First-principles data

We ran HISS on near-interfacial V_O defect with one N atom added, a-Al2O3 on a-In3GaZn2O8 (depth in a-In3GaZn2O8 = 0.4 Å, relative to interface 1) (remark: one site in one model; a lower structure may be missing; the passivant doesn't stay bonded at the defect; not checked against measurements) and found that its binding energy (positive if bound) relative to a free N atom (charge +2 before and after) is -0.39 eV and its binding energy (positive if bound) relative to a free N atom (Fermi level at the VBM of amorphous In3GaZn2O8) is -0.39 eV. When near-interfacial V_O defect with one N atom added, a-Al2O3 on a-InGaZnO4 (depth in a-InGaZnO4 = 0.7 Å, relative to interface 2) is calculated with HSE06 (remark: one site in one model; a lower structure may be missing; includes a wider rearrangement of the stack; an unsure charge correction; not checked against measurements), the binding energy (positive if bound) relative to a free N atom (charge +2 before and after) is 1.74 eV and the binding energy (positive if bound) relative to a free N atom (Fermi level at the VBM of amorphous InGaZnO4) is 3.36 eV. When an O vacancy with added N near the interface of amorphous SiO2 on amorphous InGaZnO4 (1.6 Å into the amorphous SiO2 from interface 1) is calculated with HISS (remark: one site in one model; a nearby site is lower; a lower state of another sort isn't counted; not checked against measurements), the binding energy (positive if bound) relative to a free N atom (charge +1 before and after) is 5.15 eV. When an O vacancy with added N near the interface of amorphous Al2O3 on amorphous SiO2 (1.2 Å into the amorphous Al2O3 from interface 1) is calculated with r2SCAN (remark: one site in one model; a nearby site is lower; a lower state of another sort isn't counted; includes a wider rearrangement of the stack; a lower structure may be missing; not checked against measurements), the binding energy (positive if bound) relative to a free N atom (charge +2 before and after) is 2.45 eV, the binding energy (positive if bound) relative to a free N atom (Fermi level at the VBM of amorphous Al2O3) is 2.45 eV and the binding energy (positive if bound) relative to a free N atom (Fermi level at mid-gap of amorphous Al2O3) is 5.89 eV. When a vacant O site with nitrogen introduced, located close to where amorphous Al2O3 meets the (001) face of bixbyite In2O3 (in bixbyite In2O3, 2.4 Å from interface 1) is calculated with HISS (remark: one site in one model; not checked against measurements), the binding energy (positive if bound) relative to a free N atom (charge +2 before and after) is 1.23 eV, the binding energy (positive if bound) relative to a free N atom (charge +1 before and after) is 2.41 eV, the binding energy (positive if bound) relative to a free N atom (charge 0 before and after) is 4.00 eV, the binding energy (positive if bound) relative to a free N atom (Fermi level at the VBM of bixbyite In2O3) is 3.31 eV, the binding energy (positive if bound) relative to a free N atom (Fermi level at mid-gap of bixbyite In2O3) is 1.53 eV and the binding energy (positive if bound) relative to a free N atom (Fermi level at the CBM of bixbyite In2O3) is 5.05 eV. When near-interfacial V_O defect with one N atom added, a-HfO2 on a-In3GaZn2O8 (depth in a-In3GaZn2O8 = 0.5 Å, relative to interface 2) is calculated with HSE06 (remark: one site in one model; the defect moves or rebonds away from this site; a lower structure may be missing; includes a wider rearrangement of the stack; not checked against measurements), the binding energy (positive if bound) relative to a free N atom (charge +2 before and after) is 1.58 eV, the binding energy (positive if bound) relative to a free N atom (Fermi level at the VBM of amorphous In3GaZn2O8) is 2.62 eV, the binding energy (positive if bound) relative to a free N atom (Fermi level at mid-gap of amorphous In3GaZn2O8) is 1.58 eV and the binding energy (positive if bound) relative to a free N atom (Fermi level at the CBM of amorphous In3GaZn2O8) is 2.74 eV. When an O vacancy with added N near the interface of amorphous Al2O3 on amorphous InGaZn4O7 (0.2 Å into the amorphous Al2O3 from interface 1) is calculated with HSE06 (remark: one site in one model; a nearby site is lower; a lower state of another sort isn't counted; a lower structure may be missing; includes a wider rearrangement of the stack; not checked against measurements), the binding energy (positive if bound) relative to a free N atom (charge +2 before and after) is 2.22 eV, the binding energy (positive if bound) relative to a free N atom (Fermi level at the VBM of amorphous InGaZn4O7) is 2.88 eV and the binding energy (positive if bound) relative to a free N atom (Fermi level at mid-gap of amorphous InGaZn4O7) is 2.22 eV.